| compound | system | functional | remark | result |
|---|---|---|---|---|
| α-cristobalite SiO2(101) with single silanols (one OH per surface Si) at 4.9 per nm² | reaction O-Sn(NMe2)3* + OH → O-Sn(NMe2)2(OH)* + NMe2 (ligand's substitution by a radical; following O-H* + Sn(NMe2)4 → O-Sn(NMe2)3* + HNMe2; the grafted Sn is bonded to one O of the surface), lateral cell area of 1.63 nm² | transition-state theory on RPBE//r²SCAN+rVV10 | not checked against measurements; an electron probably moves on adsorption; the products lie above the transition state; the saddle may be that of another motion; the surface has already gained unpaired spins | log k (base 10, s⁻¹) referenced to the adsorbed state, T = 100 °C 11.2; log k (base 10, s⁻¹) referenced to the adsorbed state, T = 200 °C 11.5; log k (base 10, s⁻¹) referenced to the adsorbed state, T = 300 °C 11.7; log k (base 10, s⁻¹) referenced to the adsorbed state, T = 400 °C 11.8 |
| clean Si(001)-2x1 | reaction GeH2(g) → GeH2* (addition to dangling bonds; the Ge atom bridges the two sites) at neighbouring atoms of two dimers in one row (bare Si and bare Si), lateral cell area of 2.36 nm² | transition-state theory on r²SCAN+rVV10 | this method missed its lab check on barriers; a barrierless path may exist; a lower path may exist; a state with two lone dangling bonds may have a lower, spin-polarized form | log k (base 10, s⁻¹) referenced to the adsorbed state, T = 400 °C 5.4; log k (base 10, s⁻¹) referenced to the adsorbed state, T = 600 °C 7.1; log k (base 10, s⁻¹) referenced to the adsorbed state, T = 800 °C 8.2; log k (base 10, s⁻¹) referenced to the adsorbed state, T = 1000 °C 8.9 |
| otherwise H-passivated Si(001)-2×1 surface with Ge as the topmost atomic layer | reaction SiHCl* → Si* + HCl(g) (elimination from an adsorbed fragment; the group's Cl leaves with one of its own H atoms) bridging neighbouring atoms of two dimers in one row (Ge and Ge), lateral cell area of 2.36 nm² | transition-state theory on HSE06-D3(BJ)//r²SCAN+rVV10 | not checked against measurements | base-10 logarithm of the barrier-crossing rate constant in s⁻¹ at 400 °C -6.6; base-10 logarithm of the barrier-crossing rate constant in s⁻¹ at 600 °C -1.8; base-10 logarithm of the barrier-crossing rate constant in s⁻¹ at 800 °C 1.1; base-10 logarithm of the barrier-crossing rate constant in s⁻¹ at 1000 °C 3.2 |
| otherwise H-covered Ge(001)-2×1, strained by −3.0% in its plane | reaction Cl* + H* → HCl(g) (recombinative desorption) at neighbouring atoms of two dimers in one row (Ge-Cl and Ge-H), 2.41 nm² cell | transition-state theory on r²SCAN+rVV10 | this method missed its lab check on barriers; a lower path may exist; the products lie above the transition state; the saddle may be that of another motion | base-10 logarithm of the barrier-crossing rate constant in s⁻¹ at 300 °C -3.5; base-10 logarithm of the barrier-crossing rate constant in s⁻¹ at 400 °C -0.8; base-10 logarithm of the barrier-crossing rate constant in s⁻¹ at 500 °C 1.2 |